DFT results

Co3IrPt8 (space group No. 12) by r2SCAN => V/N 14 Å3/atom
MgMn2NAs (space group No. 63) by WC => density of electronic states g(E) within roughly 0.2 eV on either side of the Fermi level 0.896 states/eV per atom
SrAgSCl (space group No. 129), ε_[001] = -2.4%, uniaxial by r2SCAN+D3(BJ)-ATM => lowest q = 0 optical phonon frequency ν_opt (minus sign if imaginary) 38.56 1/cm, mean electronic dielectric constant ε_∞ 5.144, directionally averaged long-wavelength refractive index 2.268
Rb2AuCl (space group No. 123) by PET-OMat-S (machine-learned potential) => V/N 35 Å3/atom